Simulation summary

Calculations on LaY2Bi3 (Immm, no. 71) with r2SCAN+rVV10 yield a volume-normalized absorption cross section of a small nanosphere in water (400–700 nm) of 11 μm²/μm³ and a volume-normalized absorption cross section of a small nanosphere in water (700–1350 nm) of 4.3 μm²/μm³.

With r²SCAN, we obtain for Sr4Mg3 (I4/mmm, no. 139) a volume-normalized absorption cross section of a small nanosphere in water (400–700 nm) of 45 μm²/μm³ and a volume-normalized absorption cross section of a small nanosphere in water (700–1350 nm) of 5.8 μm²/μm³.

Calculations on MgAgZnGa2 (Cmcm, no. 63) with r²SCAN yield a volume-normalized absorption cross section of a small nanosphere in water (400–700 nm) of 8.4 μm²/μm³ and a volume-normalized absorption cross section of a small nanosphere in water (700–1350 nm) of 1.9 μm²/μm³.

With r²SCAN, we obtain for BaCa3Zn4 (P4/mmm) a volume-normalized absorption cross section of a small nanosphere in water (400–700 nm) of 34 μm²/μm³ and a volume-normalized absorption cross section of a small nanosphere in water (700–1350 nm) of 7.0 μm²/μm³.

With r²SCAN, we obtain for YbHg2 (P6/mmm, no. 191) a volume-normalized absorption cross section of a small nanosphere in water (400–700 nm) of 27 μm²/μm³ and a volume-normalized absorption cross section of a small nanosphere in water (700–1350 nm) of 3.7 μm²/μm³.

With r²SCAN, we obtain for LaCuAs2 (P4/nmm, no. 129) a volume-normalized absorption cross section of a small nanosphere in water (400–700 nm) of 13 μm²/μm³ and a volume-normalized absorption cross section of a small nanosphere in water (700–1350 nm) of 8.4 μm²/μm³.

Calculations on MnPdAuIn (F-43m, no. 216) with r²SCAN yield a volume-normalized absorption cross section of a small nanosphere in water (400–700 nm) of 29 μm²/μm³ and a volume-normalized absorption cross section of a small nanosphere in water (700–1350 nm) of 2.8 μm²/μm³.

With r²SCAN, we obtain for ordered In1.75Ga0.25Sn (C2/m, no. 12) a volume-normalized absorption cross section of a small nanosphere in water (400–700 nm) of 6.6 μm²/μm³ and a volume-normalized absorption cross section of a small nanosphere in water (700–1350 nm) of 1.5 μm²/μm³.

Calculations on MoFe2Pt (I-4m2, no. 119) with r²SCAN yield a volume-normalized absorption cross section of a small nanosphere in water (400–700 nm) of 7.8 μm²/μm³ and a volume-normalized absorption cross section of a small nanosphere in water (700–1350 nm) of 3.7 μm²/μm³.

With r2SCAN+rVV10, we obtain for BaPdSb (I41md, no. 109) a volume-normalized absorption cross section of a small nanosphere in water (400–700 nm) of 22 μm²/μm³ and a volume-normalized absorption cross section of a small nanosphere in water (700–1350 nm) of 10 μm²/μm³.

Calculations on Ag5SbSe5 (C2/m, no. 12) with r²SCAN yield a volume-normalized absorption cross section of a small nanosphere in water (400–700 nm) of 13 μm²/μm³ and a volume-normalized absorption cross section of a small nanosphere in water (700–1350 nm) of 10 μm²/μm³.

Calculations on Zr2Zn2GaAl (P-6m2, no. 187) with r²SCAN yield a volume-normalized absorption cross section of a small nanosphere in water (400–700 nm) of 13 μm²/μm³ and a volume-normalized absorption cross section of a small nanosphere in water (700–1350 nm) of 5.2 μm²/μm³.

With r²SCAN, we obtain for LaZnIn2 (Cmcm, no. 63) a volume-normalized absorption cross section of a small nanosphere in water (400–700 nm) of 12 μm²/μm³ and a volume-normalized absorption cross section of a small nanosphere in water (700–1350 nm) of 4.0 μm²/μm³.

With r²SCAN, we obtain for Nb10Si6B (P-31m, no. 162) a volume-normalized absorption cross section of a small nanosphere in water (400–700 nm) of 13 μm²/μm³ and a volume-normalized absorption cross section of a small nanosphere in water (700–1350 nm) of 4.4 μm²/μm³.

Calculations on HfTi2Al5 (I4/mmm, no. 139) with r²SCAN yield a volume-normalized absorption cross section of a small nanosphere in water (400–700 nm) of 13 μm²/μm³ and a volume-normalized absorption cross section of a small nanosphere in water (700–1350 nm) of 4.1 μm²/μm³.

With r²SCAN, we obtain for RbIn4 (I4/mmm) a volume-normalized absorption cross section of a small nanosphere in water (400–700 nm) of 18 μm²/μm³ and a volume-normalized absorption cross section of a small nanosphere in water (700–1350 nm) of 5.3 μm²/μm³.